crystal; space group; case; theory; remark; result
Ta4SnC2As; P-6m2, No. 187; -; rev-vdW-DF2; -; near-Fermi-level density of states (DOS, window half-width ≈ 0.4 eV) 0.391 states/eV per atom
CaCu2AsSb; P3m1, No. 156; -; r2SCAN; -; near-Fermi-level density of states (DOS, window half-width ≈ 0.4 eV) 0.460 states/eV per atom
PdZn8; I4/mmm, No. 139; Li substituting for Zn (next to 2 Pd and 10 Zn), 1 out of 24; PBEsol; -; near-Fermi-level density of states (DOS, window half-width ≈ 0.4 eV) 0.248 states/eV per atom
Ca2GdO3; C2/m, No. 12; Hf substituting for Ca, 1 out of 8; HSE06; doubtful: the cell isn't fully relaxed; "near-Fermi-level density of states (DOS, window half-width ≈ 0.4 eV) 0.130 states/eV per atom; total spin moment ms of the cell 0.070 Bohr magnetons; maximum atom-resolved spin moment 7.146 Bohr magnetons"